First-principles data

Ge2Sb2Te5 [No. 156] was studied in r²SCAN+D4, where its smallest separation ΔE_min to the next band for near-edge hole states equals 0.64 eV, its hole effective mass in the lightest direction equals 0.11 m_e, its hole effective mass in the heaviest direction equals 3.43 m_e, its splitting between the top two valence bands at the VBM equals 0.99 eV and its conduction-band complexity factor equals 16.6.

NaBa2Nb3O10 [I-4m2] was studied in DFT-r2SCAN, where its ε(0) equals 108.7.

CuMgAlSe3 (copper magnesium aluminum selenide) [No. 8] was studied in DFT-HSE06, where its computed direct gap E_g^dir equals 1.91 eV, its ρ equals 4.16 g/cm3 and its energy above the lowest-energy combination of other phases equals 26 meV atom⁻¹.

Within DFT-HSE06, BiTaO4 (bismuth tantalum oxide) [No. 15] is found to have a computed electronic band gap of 4.11 eV. Experimentally, BiTaO4 (phase not stated) has a band gap of 2.6 eV.

Within DFT-r2SCAN, YCd2 intermetallic [No. 191] is found to have a ρ of 7.14 g/cm3, an energy above the lowest-energy combination of other phases of -34 meV atom⁻¹, a cohesive energy of 2.47 eV/atom and a DOS at E_F of 0.61 per eV per atom.

Within G0W0 from r²SCAN (with r²SCAN's spin-orbit coupling added), PoTe2O6 [P21/c] is found to have a computed E_g^dir (G0W0+SOC) of 2.64 eV and a computed energy difference between the lowest direct and fundamental quasiparticle gaps (G₀W₀ including spin–orbit coupling) of 0.02 eV.

Within DFT-r2SCAN, CaCo2Ge2 (calcium cobalt germanide) [No. 139] is found to have a highest Γ-point phonon frequency without LO–TO splitting of 306 cm^-1, a lowest optic-mode frequency ω_opt,min of 153 cm^-1 and a vibrational frequency of calcium moving in phase with its own copies of 178 cm^-1.

Ti2Li2CO2 [No. 166] was studied in PET-OMAD, Reuss's bound at 300 K (on a structure that the potential relaxed and DFT didn't), where its K_R (300 K, MLIP) equals 110 GPa.

Within r²SCAN+rVV10, from the optical spectrum, AcTeSe [No. 71] is found to have a conduction-electron plasma energy of 3.30 eV.

Within DFT-r2SCAN, ZnIn2SnN4 (zinc indium tin nitride) [No. 121] is found to have an energy above the lowest-energy combination of other phases of 20 meV atom⁻¹.

K2Te3 [Pnma] was studied in DFT-HSE06, where its computed electronic band gap equals 1.26 eV.

Within isotropic Eliashberg theory in PBEsol, HfBeB [P-6m2] is found to have an isotropic Eliashberg T_c of 0.2 K.

Within DFT-r2SCAN, PbZrO3 (lead zirconium oxide) [No. 167] is found to have a magnetization M of 0.00 Bohr magnetons per atom.

Mg2Zn [I4/mmm] was studied in DFT-r2SCAN, where its ρ equals 3.29 g/cm3, its energy above the lowest-energy combination of other phases equals 41 meV atom⁻¹, its cohesive energy equals 1.67 eV/atom and its DOS at E_F equals 0.30 per eV per atom.

Ti2TaGe (titanium tantalum germanide) [No. 123] was studied in DFT-r2SCAN, where its magnetization M equals 0.00 Bohr magnetons per atom.

Within r²SCAN+D4, Sb2O2(SO4) [C2] (orbitals: O S Sb) is found to have a proportion of antimony p states at the top of the valence band of a free-standing single layer of 27 %, an O s contribution to the monolayer conduction band minimum of 12 %, a relative O-p weight at the conduction band edge of the isolated layer of 9 %, a S s contribution to the monolayer conduction band minimum of 0.0 %, a relative S-p weight at the conduction band edge of the isolated layer of 2 % and a Sb s contribution to the monolayer conduction band minimum of 1 %.

Within DFT-r2SCAN, KSn2Br5 (potassium tin bromide) [No. 140] is found to have a m_e* of 0.45 m_e.

NaBa2O (sodium barium oxide) [No. 166] was studied in r²SCAN+rVV10, where its mean atomic volume equals 34.5 Å^3/atom.

Within DFT-r2SCAN, V2CsSbO8 [No. 14] is found to have a m_e* of 3.77 m_e.

Within r²SCAN+rVV10, Cu4ZrS4 [I-42m] is found to have a magnetization M of 0.00 Bohr magnetons per atom.

Within DFT-r2SCAN, RbPb2Br5 [I4/mcm] is found to have an ε_∞ (r2SCAN) of 4.55.

Ga2Se5 (gallium selenide) [No. 4] was studied in r²SCAN+D4, where its energy above the lowest-energy combination of other phases equals 37 meV atom⁻¹.

Within DFT-r2SCAN, ScBe4P4 (scandium beryllium phosphide) [No. 164] is found to have an enthalpy of formation of -0.58 eV/atom.

BaRaN2H2 [No. 99] was studied in DFT-HSE06, where its computed direct gap E_g^dir equals 2.29 eV and its computed fundamental gap including spin–orbit effects equals 2.16 eV.

CsLiHf2S5 (cesium lithium hafnium sulfide) [No. 63] was studied in DFT-HSE06, where its computed direct gap E_g^dir equals 2.42 eV and its computed fundamental gap including spin–orbit effects equals 2.39 eV.

Au2SO3 [No. 148] was studied in DFT-r2SCAN, where its enthalpy of formation equals -0.50 eV/atom.

LiSrP (lithium strontium phosphide) [No. 187] was studied in DFT-HSE06, where its computed direct gap E_g^dir equals 1.77 eV, its ρ equals 3.11 g/cm3 and its energy above the lowest-energy combination of other phases equals 88 meV atom⁻¹.

ScSbTe [No. 129] was studied in DFT-r2SCAN, where its magnetization M equals 0.00 Bohr magnetons per atom.

SnTe2 (tin telluride) [No. 156] was studied in DFT-r2SCAN, where its ρ equals 6.25 g/cm3, its energy above the lowest-energy combination of other phases equals 38 meV atom⁻¹, its cohesive energy equals 2.74 eV/atom and its DOS at E_F equals 0.07 per eV per atom.

AlGeSbTe [No. 156] was studied in DFT-r2SCAN, where its mean atomic volume equals 32.0 Å^3/atom.

ZrCuSiAs-type ZnLaAsO [No. 129] was studied in DFT-r2SCAN, where its mean atomic volume equals 19.1 Å^3/atom.

Within DFT-PBEsol, TaKB2O6 [No. 26] is found to have a mean atomic volume of 13.7 Å^3/atom.